With HSE, we obtain for the VO$_2$(110) surface (Cmcm, #63) (9.3 Å film) a net spin moment of 0.3 μB per atom.

With MACE-MPA-0 (machine-learned potential), we obtain for SrMo4W2S8 (P-1) a mixing energy relative to SrMo$_6$S$_8$ and SrW$_6$S$_8$ in the R-3 structure of -14.98 meV per atom.

Calculations on a neutral vacancy on the cesium sublattice in Ni$_2$CsF$_6$ (I4$_1$/amd, #141) (36-atom cell) with HSE12s yield a total magnetic moment per cell of 11 Bohr magnetons.

Calculations on the Ca$_6$S$_5$(010) surface (C2/m, #12) (6.0 Å film) with GGA-PBEsol yield a γ$_{surf}$ of 1.0 J/m^2.

With PET-OMAD-S (machine-learned potential), we obtain for InCuAu$_2$ (I4/mmm, #139) a polycrystalline shear modulus in the Voigt-Reuss-Hill approximation of 10.93 GPa, an isotropic Young's modulus in the Voigt–Reuss–Hill (VRH) scheme of 31.84 GPa, a C$_{11}$ of 128.2 GPa, a C$_{12}$ of 115.2 GPa, a C$_{13}$ of 123.4 GPa and a C$_{33}$ of 134.9 GPa.

With GGA-PBEsol, we obtain for an aluminum-for-cobalt substitution (next to 8 Co, 2 Nb and 2 W) in orthorhombic TiNbWCo9 (Amm2) (substituted fraction x = 1/18) (remark: doubtful: it relaxed to a cell whose proportions differ from the given one's by over 8%) a substitutional energy of -0.3 eV.

With OFR2, we obtain for KTiS2 (R3m) a density of states N(E) averaged over approximately E$_F$ ± 0.2 eV of 0.751 states/eV per atom and a mean Fermi speed of 2.613 10⁵ m/s.

With r²SCAN, we obtain for Zn4SnGe3N8 (P1) an electron effective mass of 0.17 m_e.